We ran r2SCAN+rVV10//rev-vdW-DF2 on CH2CN* + O* → CHCN* + OH* on W(110) (remark: not checked against measurements) and found that its reaction energy (each species adsorbed separately) is 0.96 eV.
When a Cl atom (bonded to Ta of the surface; Cl-surface Ta 2.35 Å) of reacted Cl2 (split into 2 × Cl (on Ta)) on clean c-TaN(100) with a distorted structure (at a coverage of 0.65/nm²) is calculated with RPBE ΔSCF on r2SCAN+rVV10 geometries (remark: not checked against measurements; the thin slab distorts; the surface is metastable, as it has a lower form; the slab is probably too thin, so it may be 0.4 eV off; other products may be lower), the core-level Cl 2p3/2 binding-energy shift (relative to Cl bonded to Cl in gaseous Cl2, after adding the adsorbate-free surface's work function) is -5.59 eV.